When VIr2TeSe5 (Cm) is calculated with r²SCAN (remark: doubtful: a missing or small moment may come from starting with too little spin, or none), the formation energy referenced to the C2/m phases of VIr2Te6 and VIr2Se6 is -9.028 meV per atom.